DFT results

Compound, Case, Method, Remark, "Lower bound on the uptake rate on Mo(110) relative to that on TiO2 at 250 °C, as log10", Upper limit of log10 of the uptake rate on Mo(110) over that on TiO2 at 250 °C
Mo(110) (clean) vs. a-TiO2 (4.1 OH nm⁻²), "initial uptake of MoO2Cl2 after the inhibitor ethanol (100 Pa; a layer with a one-molecule gap in each cell wherever it stays), P_prec = 10 Pa", transition-state theory on optB88-vdW//r2SCAN+rVV10 (no better than guessing on published processes), "r2SCAN+rVV10 missed its lab check on sticking probabilities; first steps on ideal surfaces, not a film's selectivity; one patch of a glass that a learned potential made; the limits are for a further step that takes 1 s or no time; this approach missed its lab check on selectivity; uptake on Mo(110) is rough", 0.0, 3.9